First-principles data

We ran hybrid DFT (HSE06) on a Si atom (bonded to 4 Si at 2.33 to 2.34 Å; 8.9 Å into the Si from the interface) in a stack of SiO2/Si(001) under 1.5% biaxial compressive strain (remark: one small model of the interface) and found that its intrinsic-atomic-orbital (IAO) charge of Si (ground state) is 0.00 e.